Calculated properties

Measurements on TiO2 (rutile, P42/mnm) find a mean surface energy of 2.2 J/m² (anhydrous surface). The (010) surface of TiO2 (Pnma) (5.6 Å film) was studied in GGA-PBEsol, where its γ_surf equals 0.31 J/m².
TiNiGe(100) (Pnma) (d_slab = 9.3 Å) was studied in GGA-PBE (remark: doubtful: it includes the strain energy of another functional's geometry), where its γ_surf equals 2.34 J/m².